Calculated properties

crystal & space group & case & theory & remark & result \\
\hline
TS for gas-phase activation of CH3OH by RhCl(PF3)2 via oxidative addition to form RhH(CH3O)Cl(PF3)2 & - & on the singlet surface & ωB97X-D3(BJ) & - & O-H distance (breaking bond) 1.60 Å; bond order (Mayer) of the O–H bond undergoing cleavage 0.25; r_Rh–O (forming bond) 2.02 Å; MBO(Rh···O) for the bond being formed 0.56; r_Rh–H (forming bond) 1.54 Å; MBO(Rh···H) for the bond being formed 0.72 \\
CuAl (1 0 0) surface & C2/m & outer planes as cut: Cu/Al/Al/Cu at depths of 0.0/0.9/1.2/1.3 Å, axes: 12.1 × 4.1 × 6.9 Å & optB88-vdW//rev-vdW-DF2 & not checked against measurements & E$_{surf}$ 1.62 J/m^2 \\
amorphous In-Ga-Zn-O (In:Ga:Zn = 1:3:2) & - & H atom (neighbours Ga at 1.64 Å (which has 4 O), Zn at 2.02 Å (3 O); nearest O at 2.68 and 2.77 Å) at an O vacancy holding one H (charge 0; as H on metal; the missing O was bonded to 2 Ga and 1 Zn; nearest metals Ga at 1.7 Å, Zn at 2.0 Å, Ga at 2.8 Å, Ga at 3.3 Å and Ga at 3.3 Å) & r²SCAN & not checked against measurements; a learned potential made the glass; it may ionize in a larger cell; this form is never the stable one in HSE06 & ¹H a$_{iso}$ 7.5 MHz; ¹H A-tensor principal value (smallest by absolute value) 6.6 MHz; ¹H HFCC (intermediate-magnitude principal component) 6.9 MHz; ¹H hyperfine interaction along the principal axis of strongest coupling 9.2 MHz \\
Sb–Ta pair (neutral atoms, isolated) & - & classical trajectories on the repulsive branch of the lowest potential curve found, at the stated c.m. energy & scalar-relativistic LDA & not checked against measurements & transport cross-section σ$_{tr}$ at E = 100 eV 5.55 Å²; transport cross-section σ$_{tr}$ at E = 300 eV 3.60 Å²; transport cross-section σ$_{tr}$ at E = 1000 eV 2.06 Å²; transport cross-section σ$_{tr}$ at E = 3000 eV 1.16 Å² \\
amorphous Si3N4 with 4.3 NH2 and 4.3 NH per nm² & - & reaction AsH3 → AsH2* + H* (with the H going to the surface's N, opening one of the surface's Si-N bonds), 1.16 nm² cell & ωB97M-V//r2SCAN+rVV10 & r2SCAN+rVV10 missed its lab check on barriers; its edge-sharing tetrahedra may be unusually reactive; one patch of a glass that a learned potential made; the slab has a lower form & E$_a$ from the adsorbed state 1.11 eV; transition-state energy referenced to the reactants at infinite separation 0.69 eV \\
hydroxylated hexagonal La2O3(0001), with 10.0 OH per nm² & - & reaction OH* + MeSO3H → O3SMe* + H2O (surface group's replacement), 1.20 nm² cell & RPBE//r2SCAN+rVV10 & not checked against measurements; no saddle was found; the product isn't quite the equation's & ΔE‡_overall, largest rise from any state to a subsequent one, desorption step included 0.10 eV \\
amorphous HfO$_2$ sandwiched between TiN(001) electrodes with 5.2 additional O atoms/nm² & - & O atom (bonded to 5 Ti at 2.05 to 2.23 Å; 0.1 Å from the defect's centre; in the electrode's outer plane) at an N vacancy (in the electrode's outer plane) in a stack & PBEsol ΔSCF on r2SCAN geometries & atoms' shifts narrowly missed their lab check; one small model of the interface; the stack has a lower, rebuilt form; atoms move off their sites; the shift's zero is unsure by a few tenths of an eV & O 1s XPS peak shift toward higher binding energy relative to the mean line of defect-free a-HfO$_2$ at 3–5.5 Å from the metal 0.71 eV; initial-state term of ΔE$_B$(O 1s) relative to the mean E$_B$ at 3–5.5 Å from the metal in defect-free amorphous HfO$_2$ 1.61 eV; final-state term of ΔE$_B$(O 1s) relative to the mean E$_B$ at 3–5.5 Å from the metal in defect-free amorphous HfO$_2$ -0.90 eV \\
gas-phase dissociative ionization e⁻ + SiCl(NMe2)2 → SiCl(NMe2) + NMe2⁺ + 2 e⁻ & - & - & r2SCAN-D4//ωB97X-D3(BJ) & not checked against measurements; a ground state's spin is unsure; the ion is taken intact, though it has a lower isomer & thermochemical onset at 0 K 10.58 eV \\
CoSi (cobalt monosilicide) & P2$_1$3 & freestanding 0.66-nm-thick (100)-oriented thin film, 12 atomic layers, Co/Si termination on both surfaces, each cut 0.87 Å above the next Co/Si layer, ordered H adlayer on the top surface at 5.2 atoms/nm², T = 300 K, transport along the lower-conductance in-plane <100> direction & r²SCAN & not checked against measurements; magnetic here, unlike the bulk, perhaps spuriously & ballistic conductance per width G/W at -0.2 eV relative to the Fermi level 2.61 G₀/nm; ballistic conductance per width G/W at -0.1 eV relative to the Fermi level 2.45 G₀/nm; ballistic conductance per width G/W at +0.1 eV relative to the Fermi level 1.72 G₀/nm; ballistic conductance per width G/W at +0.2 eV relative to the Fermi level 2.01 G₀/nm \\
ilmenite LaYO$_3$ & - & at zero stress & r2SCAN+rVV10 & not checked against measurements; the ilmenite-type cell's phonons weren't tested & excess energy over the perovskite form 250.0 meV per formula unit \\
CH$_2$NH_ads on ruthenium (10-11) & - & - & detailed balance with unit sticking on optB88-vdW//rev-vdW-DF2 & the same calculation in rev-vdW-DF2 missed its lab check on binding energies & log10 of the desorption rate constant in s⁻¹ at 200 °C -6.5; log10 of the desorption rate constant in s⁻¹ at 300 °C -2.3; log10 of the desorption rate constant in s⁻¹ at 400 °C 0.7 \\
aqueous cleavage of the Si-Si bond of SiH3-SiH3 (a cluster model of silicon) by water (helped by ethylenediamine) & - & extra explicit waters: 3, etchant: 1 M, mechanism: associative & ωB97M-V/SMD//B3LYP-D4 & this method missed its lab check & reactant-complex free energy at 25 °C, referenced to the free reactants 30.7 kJ/mol; ΔG$_{TS1}$ referenced to the separate reactants (Si–O bond making and H transfer, T = 25 °C) 70.3 kJ/mol; ΔG of the first intermediate (adduct) vs. separated reactants at 25 °C 66.6 kJ/mol; ΔG(separated reactants → TS2) for Si–Si bond cleavage at 25 °C 66.9 kJ/mol; Gibbs free energy change at 25 °C from the separated reactants to the second intermediate, with the bond broken and a new group bonded to the central atom 49.6 kJ/mol; ΔG(isolated reactants → IM3) at 25 °C (bond broken and new group on the center in IM3) 51.2 kJ/mol \\
AP-stacked bilayer HfSe$_2$ along the sliding path from AbC AcB to AbC BaC & - & ε$_{biaxial}$ = +4%, registry given bottom first, anions in caps & rev-vdW-DF2 & not checked against measurements; sensitive to the choice of valence shells & energy per unit area required to separate the layers 16.89 meV/Å^2; barrier to relative in-plane translation of the layers 14.09 meV per unit cell; E$_{barrier}$/A for interlayer sliding 1.079 meV/Å^2; peak interlayer shear stress τ$_{max}$ 242 MPa \\
electron-induced heterolytic cleavage CH$_2$BrI → CHBrI⁺ + H⁻ in the gas phase & - & - & r2SCAN-D4//ωB97X-D3(BJ) & not checked against measurements & thermochemical onset at 0 K 11.14 eV \\
amorphous Ga-Zn-O with Ga:Zn = 2:1 & - & O atom (bonded to 2 Ga and 1 Zn; 3.13 Å from the defect) at an O vacancy holding one H (charge +1; as H on metal; the missing O was bonded to 2 Ga and 1 Zn; nearest metals Ga at 1.8 Å, Zn at 2.2 Å, Ga at 2.8 Å, Ga at 3.1 Å and Ga at 3.3 Å) & r²SCAN & not checked against measurements; a learned potential made the glass; without the cell's charged background, about 0.2 eV higher per unit of positive charge; with the core hole its sign may differ & initial-state O 1s core-level shift (CLS) from the mean O binding energy in the defect-free film 0.21 eV; initial-state ΔBE(O 1s) vs. the same atom without the defect -0.03 eV \\
amorphous InGaZnO4 of low density (5.24 g/cm³) & - & random atom, defect-free & LAK ΔSCF on r2SCAN geometries & not checked against measurements; a learned potential made the glass & O 1s core-level shift (CLS) from the mean O 1s binding energy of the defect-free film, averaged over the 4 sites with 1 Ga and 2 Zn nearest neighbours -0.06 eV; O 1s core-level shift (CLS) from the mean O 1s binding energy of the defect-free film, averaged over the 3 sites with 2 In and 1 Ga nearest neighbours -0.04 eV; O 1s core-level shift (CLS) from the mean O 1s binding energy of the defect-free film, averaged over the 7 sites with 2 In and 2 Zn nearest neighbours -0.24 eV; O 1s core-level shift (CLS) from the mean O 1s binding energy of the defect-free film, averaged over the 6 sites with 1 In and 2 Ga nearest neighbours 0.31 eV; mean O 1s binding energy of the 13 sites bound to 1 In, 1 Ga and 1 Zn minus that of all O atoms in the defect-free film -0.14 eV; mean O 1s binding energy of the 3 sites bound to 1 In, 1 Ga and 2 Zn minus that of all O atoms in the defect-free film 0.19 eV \\